DFT results

[transition-state theory on PBE0-D3(BJ) on r2SCAN+rVV10 geometries] TiSi2O6 with an amorphous structure, one He atom (remark: not checked against measurements; a learned potential made the glass; uncertain by an order of magnitude or more; a real film may be far more permeable): log10 of the permeability in mol/(m s Pa) (dilute gas, 25 °C, median over 5 cells) = -17.7, log10 of the permeability in mol/(m s Pa) (dilute gas, 200 °C, median over 5 cells) = -16.0, log10 of the permeability in mol/(m s Pa) (dilute gas, 400 °C, median over 5 cells) = -15.1, log10 of the permeability in mol/(m s Pa) (dilute gas, 900 °C, median over 5 cells) = -14.2
[transition-state theory on r2SCAN+rVV10] SnO2 with an amorphous structure, one Ar atom (remark: not checked against measurements; a learned potential made the glass; uncertain by an order of magnitude or more; a real film may be far more permeable; in some cells a lower path may be missing, or what the saddle joins is unconfirmed, or the top is approximate, as no saddle converged): log10 of the permeability in mol/(m s Pa) (dilute gas, 25 °C, median over 5 cells) = -98.4, log10 of the permeability in mol/(m s Pa) (dilute gas, 200 °C, median over 5 cells) = -67.3, log10 of the permeability in mol/(m s Pa) (dilute gas, 400 °C, median over 5 cells) = -51.5